DFT results

formula, symmetry, case, functional, remark, work function [eV]
hexagonal SrAuAg(11-20) surface, "P-6m2, no. 187", 7.1 Å film, rMS-RPBEl, doubtful, 3.19
rhombohedral Nb2AuC(11-20) surface, "R3m, no. 160", 4.7 Å film, BLYP, -, 3.45
tetragonal Ca4Ir(001) surface, "I41/amd, no. 141", 4.0 Å film, DFT (PBEsol), -, 2.66
CaLaS2, P4/mmm, "(110) surface, 8.6 Å film", hybrid DFT (HSE06), doubtful, 1.87